We ran DFT-r2SCAN on the BaNi2Ge(001) surface (Pmmn) (NSP calculation) and found that its work function is 1.6 eV.
When Fe2AlC (P6_3/mmc) is calculated with DFT-r2SCAN, the max. atomic moment is 1.61 μB, the saturation magnetization is 0.00 T, the absolute DOS spin polarization at E_F is 0.00 % and the energetic preference for ferromagnetism over the lowest-lying alternative ordering is -57.9 meV per magnetic atom.
When TaSi (Pnma) (no spin) is calculated with DFT-r2SCAN, the density is 11.38 g/cm^3, the cohesive energy is 6.74 eV/atom and the Fermi-level density of states is 0.365 per eV per atom.
We ran HSEsol on Na4Li5Cu5SiTe9 (C2221) and found that its E_form is -0.7 eV/atom.
We ran DFT-r2SCAN on GdCu2AlCr8S16 (P-4m2) and found that its E_form is -1.1 eV/atom.
When SrPtAs2O5 (Pnma) is calculated with r2SCAN+rVV10, the atomic volume is 15 Å3/atom.
When SrMg5Ge3 (Pnma) is calculated with DFT-r2SCAN, the atomic volume is 22 Å3/atom.
When AsP (P213) is calculated with DFT-r2SCAN, the bulk modulus K is 40 GPa.